First-principles data

crystal, symmetry, system, functional, result
RhIrSb2S2, P21, -, "r²SCAN with the gap of HSE06, with independent particles", film extinction coefficient at 365 nm 2.24; n_film(365 nm) 3.93
Mg4P6N12Te(21-30) surface, "P63mc, no. 186", -, r2SCAN, γ_surf 1.27 J/m^2
CuGe2AsTe, P21/c, -, r²SCAN+rVV10, cell volume per atom 23.9 Å^3/atom
Ni5O4(O2), "R-3m, no. 166", -, r2SCAN, cell volume per atom 9.1 Å^3/atom
CuAl2Si2As5, "C2, no. 5", -, r2SCAN, ρ_calc 4.25 g/cm^3; energy relative to competing phases 15 meV per atom; atomization energy per atom 3.78 eV atom⁻¹
MgGaSiAs3, "P2221, no. 17", -, r²SCAN+rVV10, ρ_calc 4.18 g/cm^3; energy relative to competing phases 20 meV per atom; atomization energy per atom 3.54 eV atom⁻¹
Ta2W3Si10, "I4/mmm, no. 139", "gap: HSE06, wavelength: 365, period: 100, width: 30, height: 150", "r²SCAN, with independent particles", n_film(365 nm) 4.07; film extinction coefficient at 365 nm 2.48
LaAsSe, "Pnma, no. 62", "temperature: 600, bands: hse06, carriers: holes, doping: 19", "AMSET without the carriers' screening of phonons (r²SCAN's bands fitted to HSE06's, with spin-orbit coupling)", hole mobility at 600 K (AMSET) 2 cm2/V·s; hole mobility μ_h at 600 K along the second-highest-mobility axis (AMSET) 2 cm2/V·s; POP share of the total hole scattering rate at 600 K (pure crystal) 83 %; intrinsic hole–polar-phonon scattering rate at 600 K 289.0 per ps; AMSET-calculated mobility at 600 K for a hole concentration of 10¹⁹ cm⁻³ 2 cm2/V·s; electrical conductivity σ computed with AMSET for 10¹⁹ cm⁻³ hole doping at 600 K 3 S/cm
PtAlSi, "F-43m, no. 216", -, r2SCAN, ρ_calc 8.52 g/cm^3; energy relative to competing phases -30 meV per atom; atomization energy per atom 5.44 eV atom⁻¹; DOS at the Fermi level 0.30 per eV per atom
MgSi2B2O8, "Pnma, no. 62", -, r2SCAN, modulus of rigidity (G) 73 GPa; Young modulus 181 GPa
Mg4Zr13O30, "P1, no. 1", -, r2SCAN, ρ_calc 5.40 g/cm^3; energy relative to competing phases 51 meV per atom; atomization energy per atom 7.08 eV atom⁻¹
nickel metavanadate, "C2/m, no. 12", -, r²SCAN+U, K_0 65 GPa